First-principles data

initially bare W(110), then modified (added H: 7.1 per nm²), recoil ejection of H from the surface, kick along the outward normal to the H atom, which has 3 H-W bonds to the surface and is outermost, 0.85 nm² cell at 0 K, one trajectory after a recoil of 3.254 eV | r2SCAN molecular dynamics | potential energy gain after 2.22 fs 0.56 eV | potential energy gain after 4.83 fs 1.62 eV | potential energy gain after 8.44 fs 2.53 eV | potential energy gain after 12.9 fs 2.87 eV | potential energy gain after 20.33 fs 3.04 eV
near-interfacial V_O in an amorphous SiO2/InGaZnO4 bilayer, both layers amorphous, 2.2 Å into the amorphous InGaZnO4 from interface 2 | HISS (remark: one site in one model; the glass itself may hold the carrier; includes a wider rearrangement of the stack; an unsure charge correction; a lower structure may be missing; the same calculation in HSE06 missed its lab check) | (+2/0) charge transition level above the VBM of amorphous InGaZnO4 3.34 eV
orthorhombic nickel silicide (NiSi) in No. 62, freestanding 1.11 nm (001) film, 16 atomic layers, both faces Si-terminated and cut 0.59 Å above the next Ni layer, with 5.9 N atoms/nm² adsorbed in an ordered layer on the top face | r²SCAN | Fermi-level DOS normalized per conductor atom 0.440 states/(eV atom)
NH3 adsorbed on Ru(10-15) precovered with 1.2 chd per nm², 1.69 nm² cell, chd: 1,3-cyclohexadiene | r2SCAN+rVV10//rev-vdW-DF2 (remark: the same calculation in rev-vdW-DF2 missed its lab check on clean surfaces) | adsorption energy ΔE_ads (exothermic negative) -1.18 eV
first transition state in the aqueous oxidation of the Si-Ge bond of SiH2(GeH3)-GeH3 (a cluster model of SiGe) by H2O2, 6 further explicit waters, etchant at 1 mol/L, multistep oxidation; at this point: Si-O forms and H transfer | ωB97M-V/SMD//B3LYP-D4 | Si-Ge Wiberg bond order (bond to the leaving group) 0.95 | intrinsic atomic orbital partial charge on the central silicon atom 0.50 e | net atomic charge of the leaving Ge from IAO population analysis 0.18 e | Wiberg bond order of the Si–O bond being formed 0.28
reaction Ru(acac)2(CO)2(g) + 11/6 SiH3Cl(g) → RuSi(s) + 1/6 SiHCl3(g) + 2 CH3CHO(g) + 4/3 CH3CCH(g) + 2/3 SiCl2(g) + 4 CO(g) + 3 H2(g), acac: acetylacetonate | CCSD(T) with measured sublimation enthalpies and rev-vdW-DF2's formation energy of the solid | 298 K reaction enthalpy 5.23 eV
clean (111) surface of iridium, band of the up-and-down vibration of H bonded to three Ir (one mode per cell) at the reacting site after the step Me* → CH2* + H* (earlier: Me is adsorbed alone), 1.0 nm² cell | r2SCAN+rVV10 (remark: not checked against measurements; other bonds also changed, which the equation doesn't show; the product may have lower forms) | infrared intensity I_⊥ (per cell, field perpendicular to the surface plane) 0.4 km/mol
Q³ α-cristobalite SiO2(101) surface (4.9 SiOH nm⁻²), band of the rock of CH3 bonded to C (the highest in wavenumber of 5 such; 2 modes per cell) at the reacting site after the step O-SiMe3* + [AlMe2(OiPr)]2 → O-Al2Me3(OiPr)2* + SiMe4 (earlier: SiMe3(NMe2) binds at O-H and loses NMe2 as HNMe2), 1.6 nm² cell | GGA-PBEsol (remark: not checked against measurements; the product may have lower forms; rough, from few k-points) | IR band intensity per simulation cell (sum over both field directions parallel to the surface) 26 km/mol
6-atom Zn cluster on bare β-Si3N4(0001), lowest form found, unreacted with the surface | rev-vdW-DF2 (remark: the same calculation in r2SCAN+rVV10 missed its lab check; the surface is metastable, as it has a lower form; the flat form isn't level) | formation energy per atom relative to the bulk metal -0.41 eV | E_b = (E_slab + n E_atom − E_cluster/slab)/n 1.51 eV | E_frag (4 + 2 atoms, fragments adsorbed) 0.54 eV | E_frag (3 + 3 atoms, fragments adsorbed) -1.57 eV
gallium zinc oxide (amorphous, 5 Ga per 1 Zn), Ga atom (bonded to 4 O at 1.83 to 1.89 Å), defect-free, quenched sample 5 | r²SCAN (remark: such values missed their lab check; a learned potential made the glass) | ⁷¹Ga quadrupole coupling C_Q (eQV_zz/h) 10.1 MHz | asymmetry parameter of the nuclear quadrupole interaction 0.80
amorphous In-Ga-Zn-O (In:Ga:Zn = 1:1:2), O atom (bonded to 1 In and 3 Zn; 3.32 Å from the defect) at an O vacancy with one H 4.8 Å away (charge -1; as H on metal; the missing O was bonded to 1 In and 2 Zn; the metals nearest to the vacant site are In at 1.4 Å, Zn at 2.0 Å, Zn at 2.5 Å, Zn at 3.1 Å and Zn at 3.3 Å) | LAK on r2SCAN geometries (remark: such values missed their lab check; a learned potential made the glass; metals trap two of the electrons, and in HSE06 such forms are almost never as stable as charge +1; the sign means little, as η is near 1) | ¹⁷O NMR quadrupolar coupling parameter C_Q 2.24 MHz
m-HfO2(-111) fluorinated to 18.3 F atoms/nm², one impact of a neutral 50 eV Ar atom, incident along the normal, aimed at a point 0.1 Å from the highest Hf atom, on a line that passes 0.54 Å from F 1.8 Å above the top and 0.10 Å from Hf at the top, slab at 0 K | r2SCAN molecular dynamics (remark: the total energy wasn't well conserved; one trajectory, not a mean) | peak recoil kinetic energy of any single O atom in the slab 2.12 eV | peak recoil kinetic energy of any single Hf atom in the slab 4.33 eV | peak recoil kinetic energy of any single F atom in the slab 26.96 eV
the second intermediate in the aqueous cleavage of the Si-O bond of Si(OH)F2-OH by HF2⁻ with NH4⁺, 3 further explicit waters, etchant at 1 mol/L, its parts already together, associative path; at this point: adduct | ωB97M-V/SMD//B3LYP-D4 | Si-O Wiberg bond order (bond to the leaving group) 0.58 | intrinsic atomic orbital partial charge on the central silicon atom 2.03 e | net atomic charge of the leaving O from IAO population analysis -0.75 e
single quintuple layer of In2SeTe2 in the α-In2Se3 type with Te-In-Se-In-Te atomic sheets from the bottom, relaxed from a polar start, fourfold metal below and sixfold above | GGA-PBEsol (remark: not checked against measurements) | calculated VBM–CBM gap 0.89 eV
transition state for Cl penetration into the Si-terminated NbSi2(10-12) surface, 1.0 Cl atoms/nm², between its most stable site on the surface and that up to 2.15 Å deep | rev-vdW-DF2 | signed vertical distance of Cl above the clean slab's top atoms -1.77 Å | shortest Cl–Nb distance 2.30 Å | shortest Cl–Si distance 2.39 Å | Bader charge on Cl -0.81 e
amorphous In-Ga-Zn-O (In:Ga:Zn = 5:1:6), In atom (neighbours O at 2.18, 2.23, 2.24, 2.25 and 2.30 Å; H at 1.77 Å; nearest metal Zn at 2.96 Å; 1.77 Å from the defect) at interstitial H (charge -1; as H on metal; nearest metals In at 1.8 Å, In at 1.9 Å, In at 2.8 Å, Ga at 3.1 Å and In at 3.5 Å) | r2SCAN ΔSCF (remark: not checked against measurements; a learned potential made the glass; usually not the lowest form at this charge; includes a lasting rearrangement of the glass; without the cell's charged background, about 0.2 eV higher per unit of positive charge) | In 3d core-level shift (CLS) from the mean In binding energy in the pristine film -0.28 eV
clean tetragonal W2N(001) with the β-Mo2N structure, ordered monolayer of the thiol C8H18S (R-SH → RS* + ½ H2, R = octyl) | optB88-vdW on rev-vdW-DF2 geometries (remark: not checked against measurements; the uncoated surface has a lower, rebuilt form; a small difference, which magnifies errors) | differential reaction energy per molecule from 3.64 to 5.46 molecules/nm² (negative = favorable) -3.2 eV
Si, complex formed by substitutional Bi and substitutional In, in its lowest form at each charge | r²SCAN | minimum principal component of the elastic dipole tensor for q = 0 (positive = expansive) 14.8 eV | P_2 (q = 0), elastic dipole tensor eigenvalue with P_1 ≤ P_2 ≤ P_3 (positive for expansion) 16.3 eV | largest eigenvalue of the defect force-dipole tensor at charge 0 (positive when the defect expands the lattice) 16.3 eV
β-Ga2O3 in C2/m, Ca on Ga's site next to Ge on Ga's site, charge +1, spin 1/2, on the Ga site with 4 O at a mean 1.84 Å and the Ga site with 6 O at a mean 2.00 Å, about C1 symmetry, nucleus: Ga with 4 O at 1.81 to 1.91 Å, 1.91 Å from the atom with the most spin | r2SCAN on HSE06 geometries | C_Q(⁶⁹Ga) 33.1 MHz | Voronoi atomic spin population ρ -0.006 electrons
clean (100) surface of copper, In atom (in CH3In; bonded to C, and to 4 Cu of the surface) of reacted InMe3 (split into CH3In (on Cu) and 2 × CH3 (on Cu)), coverage 0.99 per nm² | r2SCAN ΔSCF on r2SCAN+rVV10 geometries (remark: not checked against measurements; other products may be lower) | work-function-corrected In 3d5/2 core-level shift relative to In bonded to 3 C in gaseous InMe3 (adsorbate-free surface Φ added) -1.77 eV | initial-state part of the In 3d5/2 shift (relative to In bonded to 3 C in gaseous InMe3, after adding the adsorbate-free surface's work function) 1.44 eV | final-state (screening) part of the In 3d5/2 shift (relative to In bonded to 3 C in gaseous InMe3, after adding the adsorbate-free surface's work function) -3.21 eV
the gas-phase addition Nb((CH3)3CN)(N(CH3)2)3 + Si2H6 → Nb(SiH3NC(CH3)3)(N(CH3)2)3(SiH3) | transition-state theory with Eckart tunneling on r2SCAN-D4//ωB97X-D3(BJ) (remark: not checked against measurements; may be far slower at low pressure) | log10 k_HPL at 100 °C (k in cm³/molecule/s) -27.2 | log10 k_HPL at 200 °C (k in cm³/molecule/s) -24.8 | log10 k_HPL at 300 °C (k in cm³/molecule/s) -23.3 | log10 k_HPL at 400 °C (k in cm³/molecule/s) -22.1
the gas-phase dissociative electron attachment e⁻ + SnCl3(OMe) → SnCl3 + OCH3⁻ | CCSD(T)//ωB97X-D3(BJ) (remark: not checked against measurements) | thermochemical threshold at 0 K 1.68 eV
orthorhombic GeSe, Gd-for-Ge substitution | DD-RSH-CAM + a hydrogenic model with r2SCAN's band mass (remark: this method missed its lab check; 4f levels left out) | E(0/+) - E_VBM 1.30 eV | E_CBM - E(0/+) 0.01 eV
cubic aluminum antimonide (AlSb) in No. 216, cadmium on the aluminum sublattice at the Al-core 30° Shockley partial dislocation, Burgers vector 1/6⟨112⟩, line along ⟨110⟩, glide plane (111), core structure: glide set, with its core atoms paired along the line, one defect per 17.5 Å of line | r²SCAN (remark: this method missed its lab check in Si; includes the potential of a charged line, which depends on the cell) | defect–dislocation interaction energy, attraction counted as positive, Fermi energy 0.14 eV above the valence band edge 0.96 eV | defect–dislocation interaction energy, attraction counted as positive, Fermi energy 1 eV above the valence band edge 0.11 eV
gallium phosphide (GaP), Pd in an interstitial position, with the pure elements as reservoirs | r2SCAN with HSE06 band edges (remark: a lower state may be missing; not checked against measurements) | formation energy for E_F in the middle of the band gap 1.41 eV | favored charge state for the Fermi level at the gap center 0.00 e
hydroxylated α-Al2O3(0001), with 15.3 bridging OH per nm², band of the bend of OH bonded to two Al (the 3rd highest in wavenumber of 3 such; one mode per cell) at the reacting site before the step O-H* + HfBr4 → O-HfBr3* + HBr, 1.4 nm² cell | r2SCAN+rVV10 (remark: not checked against measurements; less sure, as it couples to atoms that were held) | infrared intensity I_⊥ (per cell, field perpendicular to the surface plane) 2.2 km/mol
monoclinic ZrO2 (P21/c) alloyed with Si and Ce at 3.12% and 3.12% of the metal sites, respectively, stress-free, one quasi-random Zr30SiCeO64 cell | HSE | direction-averaged clamped-strain static permittivity 19.2 | lowest principal low-frequency permittivity at constant strain, electronic plus ionic 16.5 | intermediate principal component of the static permittivity tensor (clamped) 19.6 | highest principal component of the static clamped-strain permittivity 21.5
Al substituting for Mo at the coincidence interface of tetragonal MoSi2(110) with Si-terminated 3C-SiC(111), most stable site, one solute atom per 0.71 nm², matched at 4:9 surface cells, rotated by 0.1°, SiC strained by -2% and -2.3% | r²SCAN (remark: an idealized interface, with no sites tried inside the SiC) | closest Al-Si separation at the solute atom 2.58 Å | closest Al-Mo separation at the solute atom 3.06 Å | closest Al-C separation at the solute atom 3.14 Å | net Bader charge of the Al solute 1.55 e | Voronoi polyhedral volume of the Al solute atom 15.5 Å³
reaction Ta(CH3C(CH2)(CH3)N)(N(CH3)2)3* → Ta(N(CH3)2)3* + CH3C(CH2)(CH3)N* on N-terminated ε-TaN(10-11) | RPBE//rev-vdW-DF2 | barrier height from the adsorbed reactant to the transition state 1.85 eV
clean (111) surface of aluminum, Si atom (bonded to Cl and Si, and to Al of the surface) of intact adsorbed Si2Cl6, coverage 0.91 per nm² | r2SCAN ΔSCF on r2SCAN+rVV10 geometries (remark: its lab check passed, but had no case like this; partly dissociated, with a bond stretched by over 18%; at best metastable, as a reacted form is lower) | Si 2p3/2 binding energy (referenced to the Fermi level, calibrated to one measured line) 101.06 eV
diffusion of H toward the bulk at the stepped Rh(211) surface, the most weakly bound atom of an adsorbed layer of 15.5 H atoms/nm² (11 per cell), with the others left on the surface, from its most stable site on the surface to that up to 2.15 Å deep, no tunneling | BEEF-vdW + harmonic transition-state theory on rescaled rev-vdW-DF2 geometries and vibrations (remark: not checked against measurements) | log₁₀(k/s⁻¹) at 200 °C 5.8 | log₁₀(k/s⁻¹) at 300 °C 7.1 | log₁₀(k/s⁻¹) at 400 °C 8.0
O vacancy near an interface of the Al2O3/SiO2/Si(001) stack, 0.0 Å into the amorphous SiO2 from interface 4, the lower (001) face of Si against SiO2, at a site bonded to 2 Si, Fermi level at the VBM of Si, against O2 molecules | r²SCAN (remark: one site in one model; not checked against measurements) | defect formation energy in charge state 0 4.68 eV